HISS run on CuZrLa (Cmcm, No. 63) finished: density of states within about 0.2 eV of the Fermi level = 0.762 states/eV per atom